First-principles data

RbCs$_{3}$Se$_{2}$ (P$\bar{4}$m2), P = 0.5 GPa by GGA-PBEsol => lowest q = 0 optical phonon frequency ν$_{opt}$ (minus sign if imaginary) 42.92 1/cm, ε$_{∞}$ (isotropic average) 3.667, directionally averaged long-wavelength refractive index 1.915, birefringence n$_{∥}$ − n$_{⊥}$ relative to the optic axis 0.000
Pt$_{2}$P$_{3}$N (P2$_{1}$), -3% [010] uniaxial strain by GGA-PBEsol => lowest q = 0 optical phonon frequency ν$_{opt}$ (minus sign if imaginary) 115.8 1/cm
CdRbP (P6$_{3}$/mmc), lattice fixed to that of KCdP by PET-OMat-S (machine-learned potential) => lowest q = 0 optical phonon frequency ν$_{opt}$ (minus sign if imaginary) 50.74 1/cm
Co$_{2}$Yb (Fd$\bar{3}$m), biaxially strained by +1% in the (001) plane by GGA-PBEsol => lowest q = 0 optical phonon frequency ν$_{opt}$ (minus sign if imaginary) 116.3 1/cm
Zn$_{2}$Cd$_{3}$Se$_{3}$STe (Cm), -1% [010] uniaxial strain by r2SCAN meta-GGA => lowest q = 0 optical phonon frequency ν$_{opt}$ (minus sign if imaginary) 32.06 1/cm
Mg$_{3}$O$_{2}$Se (Immm) by PBEsol+D3(BJ) => lowest q = 0 optical phonon frequency ν$_{opt}$ (minus sign if imaginary) -189.7 1/cm
As$_{2}$Te$_{5}$ (C2/m) by DFT-LDA => lowest q = 0 optical phonon frequency ν$_{opt}$ (minus sign if imaginary) 42.64 1/cm
GaPtZr (P6$_{3}$/mmc) by SOGGA => lowest q = 0 optical phonon frequency ν$_{opt}$ (minus sign if imaginary) 67.36 1/cm